DFT results

crystal  space group  theory  ε_∞ (isotropic average)  directionally averaged long-wavelength refractive index
HfGeN2O  Cc  SG4  4.124  2.031